When niobium replacing titanium in TiNi$_2$Te$_3$ (P2$_1$/m, monoclinic) (1 in 4) is calculated with HSE06, the electronic density of states near the Fermi level (within about 0.4 eV) is 0.495 states/eV per atom.
When a neutral sulfur self-interstitial in Y$_2$CS (R$\bar{3}$m, rhombohedral) (28-atom cell, from the pure elements) is calculated with HSE06 (remark: doubtful: it includes the strain energy of another functional's geometry), the formation energy E$_f$ is 1.34 eV.
When ordered In$_{0.25}$Al$_{0.75}$As (Pmm2, orthorhombic) is calculated with PET-OMat-S (machine-learned potential), the incompressibility is 62 GPa.
We ran revPBE0 on ordered Sn$_{0.5}$Ge$_{0.5}$Se$_{0.125}$S$_{0.125}$Te$_{0.75}$ (Pm, monoclinic) (remark: doubtful) and found that its theoretical band-gap energy is 1.09 eV.
We ran HSE06 on the (11-20) surface of Ca4MgTe5 (R-3m) (8.8 Å film) and found that its theoretical minimum direct energy gap is 2.510 eV.
We ran PBEsol+U+SOC on a (001)-oriented film of ErTiGe (about 8 Å thick, with Y for the outermost Er) and found that its work function is 2.84 eV.
When BaPtTe (P63/mmc) is calculated with r²SCAN, the a is 4.667 angstrom and the unit cell dimension c is 9.289 angstrom.
When a neutral sulfur-on-selenium antisite in W$_3$VS$_6$Se$_2$ (Imm2, orthorhombic) (24-atom cell) is calculated with rVV10, the electronic density of states near the Fermi level (within about 0.4 eV) is 0.341 states/eV per atom.
We ran r²SCAN on the cesium hydrosulfide(1 0 1) surface (I4/m, tetragonal) (18.0 Å film) and found that its EA is 0.75 eV.
When the (001) surface of TaNb4 (I4/m) (4.9 Å film) is calculated with r2SCAN+D3(BJ)-ATM, the electronic density of states near the Fermi level (within about 0.2 eV) is 0.838 states/eV per atom.
When an isolated sheet of strontium iodide (R$\bar{3}$m, rhombohedral) (3 layers) is calculated with r2SCAN+D4, the conduction-band effective mass is 0.58 m_e.
We ran r2SCAN+D3(BJ) on a neutral Ag-on-Sn antisite in Nb4AgSnC2 (P-6m2) (32-atom cell, from the pure elements) and found that its formation energy E$_f$ is 0.06 eV.
We ran HSE06 on ruthenium replacing vanadium in MgV$_2$O$_4$ (I4$_1$/amd, tetragonal) (1 in 8) and found that its electronic density of states near the Fermi level (within about 0.4 eV) is 0.001 states/eV per atom, its total magnetic moment per cell is 1 Bohr magnetons and its maximum site-projected spin moment is 1.648 Bohr magnetons.
When the MgBe$_2$P$_2$(11$\bar{2}$0) surface (P$\bar{3}$m1, trigonal) (10.9 Å film) is calculated with HSE06, the EA is 3.50 eV.
We ran GGA-PBEsol on the Ti$_2$Pt$_3$Cu$_3$(10$\bar{1}$0) surface (R32, rhombohedral) (4.0 Å film) and found that its work function is 4.49 eV.
We ran r²SCAN on the CsNa$_2$TaS$_4$(1 0 0) surface (I$\bar{4}$2m, tetragonal) (7.2 Å film) and found that its IP is 6.05 eV.
We ran HSE06 on a neutral indium-on-iridium antisite in BaIrPdIn$_2$ (P4/nmm, tetragonal) (30-atom cell, from the pure elements) (remark: doubtful: it includes the strain energy of another functional's geometry) and found that its formation energy E$_f$ is -0.03 eV.
We ran r2SCAN+D3(BJ) on indium replacing cadmium (site 1 of 3) in ordered CdS$_{0.6}$Se$_{0.4}$ (C2, monoclinic) (1 in 15) and found that its theoretical largest spacing between adjacent energy levels near the Fermi level is 1.227 eV and its theoretical energy of the lowest unoccupied state relative to the highest occupied state is 0.000 eV.
We ran vdW-DF2 on the YPd$_2$Sb(11$\bar{2}$0) surface (P6$_3$/mmc, hexagonal) (11.3 Å film) and found that its work function is 4.42 eV.
We ran GGA-PBEsol on a neutral strontium-on-barium antisite (site 1 of 2) in Ba$_2$SrPbSe$_4$ (P2/m, monoclinic) (32-atom cell, from the pure elements) and found that its formation energy E$_f$ is 0.04 eV.
We ran GGA-PBEsol on LiTl2GaF6 (P-3m1) and found that its elastic stiffness c11 is 45.69 GPa, its elastic stiffness c12 is 24.33 GPa, its elastic stiffness c13 is 7.13 GPa, its elastic stiffness c33 is 73.88 GPa and its elastic stiffness c44 is -0.89 GPa.
We ran HSE06 on the TaNiGe(0 1 0) surface (Pnma, orthorhombic) (7.5 Å film) (remark: doubtful: it includes the strain energy of another functional's geometry) and found that its surface energy σ is 2.55 J/m^2.
When the (100) surface of Y2ScAu (Imm2) (10.7 Å film) is calculated with v2-sregTM, the work function is 3.29 eV.
We ran r²SCAN on carbon replacing nitrogen (site 2 of 3) in Nb$_2$MoN$_3$ (P$\bar{6}$m2, hexagonal) (1 in 24) and found that its electronic density of states near the Fermi level (within about 0.4 eV) is 0.389 states/eV per atom.